Calculated properties

We ran r²SCAN on LaIrPb₂ (Cmcm) and found that its cell volume per atom is 27.1 Å^3/atom.